With r²SCAN, we obtain for Ba3LaGaIr2O12 (R3m) a ΔHf of -2.13 eV per atom.
Calculations on NaFeO(SeO3) (Pbca) with r2SCAN+U+rVV10 yield a ΔHf of -1.47 eV per atom.
Calculations on Au2SnO4 (C2) with r2SCAN+rVV10 yield a ΔHf of -0.87 eV per atom.
With r2SCAN+rVV10, we obtain for Pd5As3 (C2/c) a ΔHf of -0.30 eV per atom.
With r2SCAN+rVV10, we obtain for ordered Sn0.5Ge0.5O2 (I41/amd) a ΔHf of -1.77 eV per atom.
With r2SCAN+U, we obtain for paramontroseite vanadium(IV) oxide a ΔHf of -2.38 eV per atom. Experimentally, V2O4 (P21/c) has a formation enthalpy of -342 kcal/mol (298 K).
With r2SCAN+rVV10, we obtain for Mg2HfSe4 (Cmmm) a ΔHf of -1.48 eV per atom.
With r²SCAN, we obtain for VCrAl4 (C2) a ΔHf of -0.15 eV per atom.
With r2SCAN+rVV10, we obtain for C3Sb4 (C2/m) a ΔHf of 0.01 eV per atom.
With r²SCAN, we obtain for Y5N4 (R-3m) a ΔHf of -1.73 eV per atom.
Calculations on BaCu2O3 (I41/amd) with r2SCAN+U yield a ΔHf of -1.51 eV per atom.
With r²SCAN, we obtain for La2Fe3Sn5 (P-1) a ΔHf of -0.42 eV per atom.
With r²SCAN, we obtain for TaSb (Pnma) a ΔHf of -0.11 eV per atom.
Calculations on wurtzite CoO (P63mc) with r2SCAN+U+rVV10 yield a ΔHf of -1.19 eV per atom. As measured, CoO (cubic, Fm-3m) has a formation enthalpy of -239.3 kJ/mol (298 K).
With r²SCAN, we obtain for Ti2GeWN6 (P21/c) a ΔHf of -0.83 eV per atom.
With r²SCAN, we obtain for MgNpTiO6 (P-31c) a ΔHf of -3.08 eV per atom.
With r2SCAN+rVV10, we obtain for GaCl2F (Cmc21) a ΔHf of -1.81 eV per atom.
With r2SCAN+U, we obtain for YCuO3 (R-3c) a ΔHf of -2.24 eV per atom.
Calculations on NbS4 (P-1) (no spin) with r2SCAN+rVV10 yield a ΔHf of -0.71 eV per atom.
With r2SCAN+U, we obtain for FeGaRh2O6 (R3) a ΔHf of -1.42 eV per atom.
Calculations on Ca3Zr4As3 (P21/m) with r²SCAN yield a ΔHf of -0.66 eV per atom.
With r2SCAN+rVV10, we obtain for AgBiRuO4 (P1) a ΔHf of -1.04 eV per atom.
Calculations on Sb2Te3 (Pbcn) with r²SCAN yield a ΔHf of -0.04 eV per atom. In experiments on Sb2Te3 (rhombohedral, R-3m), the formation enthalpy is -56.5 kJ/mol (298 K).
With r²SCAN, we obtain for InSi (Cmc21) a ΔHf of 0.02 eV per atom.